Simulation summary

## EuAg2GaGe (I4mm)
HSE06 hybrid DFT results
lowest optical-branch frequency at the BZ center (negative for an imaginary mode): 54.48 1/cm